According to LAK on r²SCAN geometries, a Ga atom (bonded to 4 O at 1.82 to 1.93 Å) in amorphous In-Ga-Zn-O (In:Ga:Zn = 2:2:1) (defect-free, quenched sample 2) (remark: such values missed their lab check; a learned potential made the glass) has a ⁷¹Ga NMR quadrupolar coupling parameter C_Q of -17.3 MHz. According to r²SCAN + T-matrix and Boltzmann transport, Mg on Zn's site in ZnInGaO4 (space group R3m) (ordered model, neutral, 1e20 defects/cm³) (remark: this method missed its lab check; the real, disordered material conducts heat much less well) has an avg. phonon-defect scattering rate (ΔM only, f = 0.5 THz) of 0.0020 ns⁻¹, an avg. phonon-defect scattering rate (ΔM only, f = 1 THz) of 0.032 ns⁻¹, an avg. phonon-defect scattering rate (ΔM only, f = 1.5 THz) of 0.17 ns⁻¹, an avg. phonon-defect scattering rate (ΔM only, f = 2 THz) of 0.61 ns⁻¹, an avg. phonon-defect scattering rate (ΔM only, f = 3 THz) of 7.1 ns⁻¹ and an avg. phonon-defect scattering rate (ΔM only, f = 4 THz) of 19 ns⁻¹. According to HSE06 on r²SCAN+rVV10 geometries, polar orthorhombic (Pca21) HfO2 with Y on 6.25% of the cation sites and Ta on 6.25% of the cation sites ((001) film at -2% biaxial strain, one quasi-random Hf28Y2Ta2O64 cell) (remark: not checked against measurements) has a calculated bandgap (counting any defect levels) of 5.4 eV. At the DFT-PBEsol level, wurtzite AlN containing 8.33 at.% boron relative to total cations ((0001) film at +3% biaxial strain, one quasi-random Al44B4N48 cell) (remark: the same calculation in r2SCAN+rVV10 missed its lab check) shows a k_t² of 16.3 %.